Computed values

Q: What does transition-state theory on r2SCAN+rVV10 give for the reaction Si-O + NH3 → Si-NH2 + H-O of one molecule with one Si-O bond in amorphous SiO$_{2}$ network averaging 1/6 OH group per Si atom (model stoichiometry Si$_{36}$O$_{75}$H$_{6}$) (one bond chosen as representative, 1.61 Å long, coordination 4 O at the attacked Si and 2 Si at the leaving O, angle at that O 156°) (remark: not checked against measurements; the glass is a bond-switching model; no tunnelling or back reaction)?
A: The common logarithm of the preexponential factor A in s⁻¹ (T = 900 °C, zero-point contribution included) is 11.6.

Q: What does transition-state theory on r2SCAN+rVV10 give for the reaction Si-O + H2O → Si-OH + H-O of one molecule with one Si-O bond in Al$_{2}$SiO$_{5}$ glass (attack on Si with 4 O ligands, at one bond of length 1.61 Å selected for a low TS, leaving O attached to 1 Si and 1 Al at 122° relative to the bond) (remark: not checked against measurements; a learned potential made the glass; other bonds change too; includes the molecule's move from another atom, where it may react more easily; the attacked bond doesn't fully break; no tunnelling or back reaction)?
A: The common logarithm of the preexponential factor A in s⁻¹ (T = 25 °C, zero-point contribution included) is 14.8, the common logarithm of the preexponential factor A in s⁻¹ (T = 400 °C, zero-point contribution included) is 13.8 and the common logarithm of the preexponential factor A in s⁻¹ (T = 900 °C, zero-point contribution included) is 13.6.

Q: What does transition-state theory on r2SCAN+rVV10 give for the reaction B-O + H2O → B-OH + H-O of one molecule with one B-O bond in Si$_{30}$B$_{8}$O$_{72}$ glass (a borosilicate with cation ratio B:Si = 4:15) (at a single typical bond 1.37 Å long, where the attacked boron has 3 B–O bonds and the leaving oxygen has 1 O–B and 1 O–Si bonds 130° apart) (remark: not checked against measurements; the glass is a bond-switching model; other bonds change too; no tunnelling or back reaction)?
A: The common logarithm of the preexponential factor A in s⁻¹ (T = 25 °C, zero-point contribution included) is 14.7, the log10(k/s⁻¹) at 400 °C, with the molecule already next to the bond is 3.5, the log10 of the rate in s⁻¹, normalized per bond, at the equilibrium gas loading for 1 bar and 400 °C is -1.2, the common logarithm of the preexponential factor A in s⁻¹ (T = 400 °C, zero-point contribution included) is 13.6, the log10(k/s⁻¹) at 900 °C, with the molecule already next to the bond is 7.4 and the log10 of the rate in s⁻¹, normalized per bond, at the equilibrium gas loading for 1 bar and 900 °C is 1.4.

Task: estimate the transition-state theory on r2SCAN+rVV10 result for the reaction Si-O + H2O → Si-OH + H-O of one molecule with one Si-O bond in amorphous SiO2 (at one 1.61 Å bond picked for a low transition state, with the attacked Si bonded to 4 O, and the leaving O to 2 Si at an angle of 132° to the bond) (remark: not checked against measurements; a learned potential made the glass; a higher saddle may lie on the way; no tunnelling or back reaction).
Answer: common logarithm of the preexponential factor A in s⁻¹ (T = 900 °C, zero-point contribution included) 10.9

Task: estimate the transition-state theory on r2SCAN+rVV10 result for the reaction Si-C + H2O → Si-OH + H-C of one molecule with one Si-C bond in hydrogenated amorphous silicon carbonitride (SiCN:H) with 39% H (modelled as Si36N22C28H54) (at one 1.92 Å bond picked for a low transition state, with the attacked Si bonded to 2 N and 2 C, and the leaving C to 1 H and 3 Si at angles of 93°, 102° and 146° to the bond) (remark: not checked against measurements; the glass is a bond-switching model; no tunnelling or back reaction).
Answer: common logarithm of the preexponential factor A in s⁻¹ (T = 25 °C, zero-point contribution included) 11.8, log10(k/s⁻¹) at 400 °C, with the molecule already next to the bond 3.8, log10 of the rate in s⁻¹, normalized per bond, at the equilibrium gas loading for 1 bar and 400 °C 1.5, common logarithm of the preexponential factor A in s⁻¹ (T = 400 °C, zero-point contribution included) 10.8, log10(k/s⁻¹) at 900 °C, with the molecule already next to the bond 6.4 and log10 of the rate in s⁻¹, normalized per bond, at the equilibrium gas loading for 1 bar and 900 °C 3.2

Task: estimate the transition-state theory on r2SCAN+rVV10 result for the reaction Al-N + H2O → Al-OH + H-N of one molecule with one Al-N bond in Al$_{3}$O$_{3}$N glass (attack at Al with 2 O and 2 N nearest neighbors, breaking a typical 1.82 Å bond to N, which has 4 Al neighbors and bond angles of 106°, 115° and 127° with that bond) (remark: not checked against measurements; a learned potential made the glass; other bonds change too; includes the molecule's move from another atom, where it may react more easily; the attacked bond doesn't fully break; no tunnelling or back reaction).
Answer: common logarithm of the preexponential factor A in s⁻¹ (T = 25 °C, zero-point contribution included) 14.7, common logarithm of the preexponential factor A in s⁻¹ (T = 400 °C, zero-point contribution included) 13.9 and common logarithm of the preexponential factor A in s⁻¹ (T = 900 °C, zero-point contribution included) 13.8

Task: estimate the transition-state theory on r2SCAN+rVV10 result for the reaction Si-Si + HF → Si-F + H-Si of one molecule with one Si-Si bond in a-SiOₓ (x = 1.5, Si$_{44}$O$_{66}$ model) (at one 2.37 Å bond picked for a low product, with the attacked Si bonded to 3 O and 1 Si, and the leaving Si to 2 O and 2 Si at angles of 99°, 109° and 117° to the bond) (remark: not checked against measurements; the glass is a bond-switching model; other bonds change too; no tunnelling or back reaction).
Answer: common logarithm of the preexponential factor A in s⁻¹ (T = 900 °C, zero-point contribution included) 13.3

Q: What does transition-state theory on r2SCAN+rVV10 give for the reaction Zr-O + H2O → Zr-OH + H-O of one molecule with one Zr-O bond in amorphous ZrO2 (at one 1.99 Å bond picked for a low transition state, with the attacked Zr bonded to 6 O, and the leaving O to 2 Zr at an angle of 119° to the bond) (remark: not checked against measurements; a learned potential made the glass; other bonds change too; rough, as the saddle's unstable mode wasn't resolved; the attacked bond doesn't fully break; no tunnelling or back reaction)?
A: The common logarithm of the preexponential factor A in s⁻¹ (T = 25 °C, zero-point contribution included) is 13.4, the common logarithm of the preexponential factor A in s⁻¹ (T = 400 °C, zero-point contribution included) is 13.2 and the common logarithm of the preexponential factor A in s⁻¹ (T = 900 °C, zero-point contribution included) is 13.1.

Q: What does transition-state theory on r2SCAN+rVV10 give for the reaction Si-C + HCl → Si-Cl + H-C of one molecule with one Si-C bond in Si$_{32}$C$_{16}$O$_{48}$H$_{32}$ supercell representing OSG (SiCOH) with one CH$_{2}$ bridge per three oxygen bridges (site selected as typical, Si–C distance 1.86 Å, first shell of 2 O and 2 C for the attacked Si, 2 H and 2 Si for the leaving C, Si–C–neighbor angles 107°, 110°, 115°) (remark: not checked against measurements; the glass is a bond-switching model; rough, as the saddle's unstable mode wasn't resolved; no tunnelling or back reaction)?
A: The common logarithm of the preexponential factor A in s⁻¹ (T = 900 °C, zero-point contribution included) is 12.4.

Q: What does transition-state theory on r2SCAN+rVV10 give for the reaction Si-CH3 + HF → Si-F + CH4 of one molecule with one Si-CH3 bond in amorphous organosilicate dielectric (SiCOH) averaging 0.67 methyl groups per silicon atom (simulated as Si$_{27}$C$_{18}$O$_{45}$H$_{54}$) (scissile bond of 1.83 Å chosen to give a low-energy transition structure, attacked Si center bearing 3 O and 1 C, departing C bearing 3 H and 1 Si, angled 109°, 110° and 113° from that bond) (remark: not checked against measurements; the glass is a bond-switching model; no tunnelling or back reaction)?
A: The common logarithm of the preexponential factor A in s⁻¹ (T = 25 °C, zero-point contribution included) is 13.8, the log10(k/s⁻¹) at 400 °C, with the molecule already next to the bond is -0.2, the log10 of the rate in s⁻¹, normalized per bond, at the equilibrium gas loading for 1 bar and 400 °C is -4.2, the common logarithm of the preexponential factor A in s⁻¹ (T = 400 °C, zero-point contribution included) is 12.9, the log10(k/s⁻¹) at 900 °C, with the molecule already next to the bond is 5.0 and the log10 of the rate in s⁻¹, normalized per bond, at the equilibrium gas loading for 1 bar and 900 °C is 0.0.

Q: What does transition-state theory on r2SCAN+rVV10 give for the reaction Si-O + H2O → Si-OH + H-O of one molecule with one Si-O bond in Hf$_{2}$Si$_{2}$O$_{5}$N$_{2}$ glass (representative scissile bond of 1.59 Å, attacked Si center bearing 3 O and 1 N, departing O 2-fold coordinated by Si with a bond angle of 171°) (remark: not checked against measurements; a learned potential made the glass; other bonds change too; the highest of 2 saddles; includes the molecule's move from another atom, where it may react more easily; rough, as the saddle's unstable mode wasn't resolved; the attacked bond doesn't fully break; a higher saddle may lie on the way; no tunnelling or back reaction)?
A: The common logarithm of the preexponential factor A in s⁻¹ (T = 25 °C, zero-point contribution included) is 13.2, the common logarithm of the preexponential factor A in s⁻¹ (T = 400 °C, zero-point contribution included) is 13.1 and the common logarithm of the preexponential factor A in s⁻¹ (T = 900 °C, zero-point contribution included) is 13.2.

Task: estimate the transition-state theory on r2SCAN+rVV10 result for the reaction Si-O + HF → Si-F + H-O of one molecule with one Si-O bond in Si$_{42}$C$_{10}$O$_{64}$ model of amorphous silicon oxycarbide containing 9 at.% carbon and no hydrogen (representative scissile bond of 1.6 Å, attacked Si center bearing 3 O and 1 C, departing O 2-fold coordinated by Si with a bond angle of 131°) (remark: not checked against measurements; the glass is a bond-switching model; the attacked bond doesn't fully break; a higher saddle may lie on the way; no tunnelling or back reaction).
Answer: common logarithm of the preexponential factor A in s⁻¹ (T = 900 °C, zero-point contribution included) 11.3

Task: estimate the transition-state theory on r2SCAN+rVV10 result for the reaction P-O + H2O → P-OH + H-O of one molecule with one P-O bond in borophosphosilicate glass (BPSG) with 3 B and 2 P atoms per 14 Si atoms (Si$_{28}$B$_{6}$P$_{4}$O$_{75}$ cell) (attack on P with 4 O ligands, at one bond of length 1.57 Å selected for a low TS, leaving O attached to 1 P and 1 Si at 128° relative to the bond) (remark: not checked against measurements; the glass is a bond-switching model; the highest of 2 saddles; the H passes by way of another atom; a higher saddle may lie on the way; no tunnelling or back reaction).
Answer: common logarithm of the preexponential factor A in s⁻¹ (T = 25 °C, zero-point contribution included) 13.4, log10(k/s⁻¹) at 400 °C, with the molecule already next to the bond 2.5, log10 of the rate in s⁻¹, normalized per bond, at the equilibrium gas loading for 1 bar and 400 °C -1.2, common logarithm of the preexponential factor A in s⁻¹ (T = 400 °C, zero-point contribution included) 12.4, log10(k/s⁻¹) at 900 °C, with the molecule already next to the bond 6.4 and log10 of the rate in s⁻¹, normalized per bond, at the equilibrium gas loading for 1 bar and 900 °C 1.3

Task: estimate the transition-state theory on r2SCAN+rVV10 result for the reaction Si-Si + NH3 → Si-NH2 + H-Si of one molecule with one Si-Si bond in hydrogenated amorphous silicon, with 10% H (modelled as H12Si108) (at one 2.48 Å bond picked for a low transition state, with the attacked Si bonded to 1 H and 3 Si, and the leaving Si to 4 Si at angles of 101°, 118° and 126° to the bond) (remark: not checked against measurements; a learned potential made the glass; other bonds change too; the highest of 2 saddles; includes the molecule's move from another atom, where it may react more easily; rough, as the saddle's unstable mode wasn't resolved; no tunnelling or back reaction).
Answer: common logarithm of the preexponential factor A in s⁻¹ (T = 25 °C, zero-point contribution included) 12.6, log10(k/s⁻¹) at 400 °C, with the molecule already next to the bond 1.6, common logarithm of the preexponential factor A in s⁻¹ (T = 400 °C, zero-point contribution included) 12.6, log10(k/s⁻¹) at 900 °C, with the molecule already next to the bond 6.3 and common logarithm of the preexponential factor A in s⁻¹ (T = 900 °C, zero-point contribution included) 12.6

Q: What does transition-state theory on r2SCAN+rVV10 give for the reaction Si-O + H2O → Si-OH + H-O of one molecule with one Si-O bond in organosilicate glass (SiCOH) with one methyl group to each Si (modelled as Si22C22O33H66) (at one 1.62 Å bond picked as typical, with the attacked Si bonded to 3 O and 1 C, and the leaving O to 2 Si at an angle of 168° to the bond) (remark: not checked against measurements; the glass is a bond-switching model; no tunnelling or back reaction)?
A: The common logarithm of the preexponential factor A in s⁻¹ (T = 900 °C, zero-point contribution included) is 12.2.

Task: estimate the transition-state theory on r2SCAN+rVV10 result for the reaction Si-N + H2O → Si-OH + H-N of one molecule with one Si-N bond in hydrogenated silicon nitride glass (SiN:H, H atomic fraction 20%) represented by Si$_{44}$N$_{62}$H$_{26}$ (at a typical 1.8 Å bond making Si–N–Si angles of 113° and 140°, target Si bonded to 4 N, leaving N to 3 Si) (remark: not checked against measurements; the glass is a bond-switching model; the attacked bond doesn't fully break; no tunnelling or back reaction).
Answer: common logarithm of the preexponential factor A in s⁻¹ (T = 25 °C, zero-point contribution included) 14.8, log10(k/s⁻¹) at 400 °C, with the molecule already next to the bond -2.9, common logarithm of the preexponential factor A in s⁻¹ (T = 400 °C, zero-point contribution included) 13.7, log10(k/s⁻¹) at 900 °C, with the molecule already next to the bond 3.9 and common logarithm of the preexponential factor A in s⁻¹ (T = 900 °C, zero-point contribution included) 13.4

Task: estimate the transition-state theory on r2SCAN+rVV10 result for the reaction Si-O + HF → Si-F + H-O of one molecule with one Si-O bond in Si$_{4}$O$_{5}$N$_{2}$ glass (representative scissile bond of 1.61 Å, attacked Si center bearing 2 O and 2 N, departing O 2-fold coordinated by Si with a bond angle of 167°) (remark: not checked against measurements; a learned potential made the glass; other bonds change too; a higher saddle may lie on the way; no tunnelling or back reaction).
Answer: common logarithm of the preexponential factor A in s⁻¹ (T = 25 °C, zero-point contribution included) 12.8, log10(k/s⁻¹) at 400 °C, with the molecule already next to the bond 1.5, log10 of the rate in s⁻¹, normalized per bond, at the equilibrium gas loading for 1 bar and 400 °C -2.6, common logarithm of the preexponential factor A in s⁻¹ (T = 400 °C, zero-point contribution included) 12.5, log10(k/s⁻¹) at 900 °C, with the molecule already next to the bond 6.1 and log10 of the rate in s⁻¹, normalized per bond, at the equilibrium gas loading for 1 bar and 900 °C 0.8

Task: estimate the transition-state theory on r2SCAN+rVV10 result for the reaction Si-O + HCl → Si-Cl + H-O of one molecule with one Si-O bond in FSG dielectric (SiOF) with [F] = 7 at.% (Si$_{36}$F$_{8}$O$_{68}$) (one bond chosen as representative, 1.62 Å long, coordination 4 O at the attacked Si and 2 Si at the leaving O, angle at that O 142°) (remark: not checked against measurements; the glass is a bond-switching model; the highest of 2 saddles; no tunnelling or back reaction).
Answer: common logarithm of the preexponential factor A in s⁻¹ (T = 25 °C, zero-point contribution included) 11.8, log10(k/s⁻¹) at 400 °C, with the molecule already next to the bond -4.0, log10 of the rate in s⁻¹, normalized per bond, at the equilibrium gas loading for 1 bar and 400 °C -6.7, common logarithm of the preexponential factor A in s⁻¹ (T = 400 °C, zero-point contribution included) 11.3, log10(k/s⁻¹) at 900 °C, with the molecule already next to the bond 2.4 and log10 of the rate in s⁻¹, normalized per bond, at the equilibrium gas loading for 1 bar and 900 °C -1.5